Simulation summary

In5AlP3Sb3 (Amm2) | PBEsol | theoretical density: 6.225 g/cm³ | mean NN distance: 2.690 angstrom | lattice constant a: 17.66 angstrom | unit cell dimension b: 5.593 angstrom | unit-cell edge length c: 5.723 angstrom | mean bond length between the P site and its 6 nearest neighbours: 2.794 angstrom